Simulation summary

Calculations on the Si-Mg pair (Si_{Hf}–Mg_{Hf}) in m-HfO2 (charge -1, spin 1/2, about C1 symmetry, nucleus: Hf with 7 O at 2.00 to 2.26 Å, 2.2 Å from the atom with the most spin) with HSE06 (remark: this charge is never the stable one; the isotropic part lacks core polarization) yield an isotropic ¹⁷⁷Hf hyperfine coupling a of -21.1 MHz and an axial ¹⁷⁷Hf hyperfine coupling b (A∥ = a + 2b) of -0.66 MHz.
With r²SCAN on HSE06 geometries, we obtain for the Si-C pair (Si_{Hf}–C_{O}) in HfZrO4 in Pc (polar orthorhombic phase, Hf and Zr in alternate (001) planes, charge -1, spin 1/2, on the O site with 2 Hf and 2 Zr at a mean 2.19 Å, about C1 symmetry, nucleus: Hf with 6 O at 2.04 to 2.36 Å and 1 C at 2.35 Å, 2.35 Å from the atom with the most spin) (remark: this charge is never the stable one; the isotropic part lacks core polarization) an isotropic ¹⁷⁷Hf hyperfine coupling a of 63.3 MHz and an axial ¹⁷⁷Hf hyperfine coupling b (A∥ = a + 2b) of 9.26 MHz.
With PBEsol on HSE06 geometries, we obtain for Hf on La's site next to a vacancy of La in hexagonal La2O3 in P-3m1 (charge +1, spin 1/2, about C1 symmetry, nucleus: Hf with 6 O at 2.09 to 2.17 Å, part of the defect, 3.99 Å from the atom with the most spin) (remark: a lower, rearranged state exists; the isotropic part lacks core polarization) an isotropic ¹⁷⁷Hf hyperfine coupling a of -0.71 MHz and an axial ¹⁷⁷Hf hyperfine coupling b (A∥ = a + 2b) of 0.01 MHz.
Calculations on the Na-Hf pair (Na_{i}–Hf_{Si}) in α-quartz SiO2 (charge 0, spin 1/2, about C1 symmetry, nucleus: Hf with 4 O at 1.95 to 2.03 Å, part of the defect and with the most spin) with HSE06 (remark: hardly checked against measurements for such a metal; this charge is never the stable one; the orbital term is left out, and may be large; the isotropic part lacks core polarization) yield an isotropic ¹⁷⁷Hf hyperfine coupling a of 654 MHz and an axial ¹⁷⁷Hf hyperfine coupling b (A∥ = a + 2b) of 4.38 MHz.
Calculations on the Hf-Ge pair (Hf_{Zr}–Ge_{Zr}) in baddeleyite (ZrO2) (charge -1, spin 1/2, about C1 symmetry, nucleus: Hf with 7 O at 2.04 to 2.27 Å, part of the defect, 3.06 Å from the atom with the most spin) with r²SCAN on HSE06 geometries (remark: this charge is never the stable one; the isotropic part lacks core polarization) yield an isotropic ¹⁷⁷Hf hyperfine coupling a of 2.59 MHz and an axial ¹⁷⁷Hf hyperfine coupling b (A∥ = a + 2b) of 0.44 MHz.
With PBEsol on HSE06 geometries, we obtain for the S-Hf pair (S_{N}–Hf_{Al}) in AlN (charge 0, spin 1, about C3v symmetry, nucleus: Hf with 4 N at 2.10 to 2.45 Å and 1 S at 2.40 Å, part of the defect and with the most spin) (remark: hardly checked against measurements for such a metal; the orbital term is left out, and may be large; the isotropic part lacks core polarization) an isotropic ¹⁷⁷Hf hyperfine coupling a of -20.6 MHz and an axial ¹⁷⁷Hf hyperfine coupling b (A∥ = a + 2b) of 4.35 MHz.
Calculations on the F-B pair (F_{O}–B_{Si}) in zircon-type HfSiO4 (charge +1, spin 1/2, about Cs symmetry, nucleus: Hf with 8 O at 2.04 to 2.38 Å, 2.38 Å from the atom with the most spin) with PBEsol on HSE06 geometries (remark: the isotropic part lacks core polarization) yield an isotropic ¹⁷⁷Hf hyperfine coupling a of -6.45 MHz and an axial ¹⁷⁷Hf hyperfine coupling b (A∥ = a + 2b) of -0.32 MHz.
Calculations on Hf on Al's site next to La on Al's site in α-Al2O3 in R-3c (charge 0, spin 1/2, about C3 symmetry, nucleus: Hf with 6 O at 2.06 to 2.11 Å, part of the defect and with the most spin) with PBEsol on HSE06 geometries (remark: hardly checked against measurements for such a metal; the orbital term is left out, and may be large; the isotropic part lacks core polarization) yield an isotropic ¹⁷⁷Hf hyperfine coupling a of 34.5 MHz and an axial ¹⁷⁷Hf hyperfine coupling b (A∥ = a + 2b) of 11.2 MHz.
Calculations on the Zr-Hf pair (Zr_{Y}–Hf_{Y}) in bixbyite Y2O3 (charge +1, spin 1/2, on the Y site with 6 O at a mean 2.28 Å and the Y site with 6 O at a mean 2.28 Å, about C1 symmetry, nucleus: Hf with 6 O at 2.09 to 2.13 Å, part of the defect, 4.04 Å from the atom with the most spin) with PBEsol on HSE06 geometries (remark: hardly checked against measurements for such a metal; the isotropic part lacks core polarization) yield an isotropic ¹⁷⁷Hf hyperfine coupling a of 27.9 MHz and an axial ¹⁷⁷Hf hyperfine coupling b (A∥ = a + 2b) of 0.23 MHz.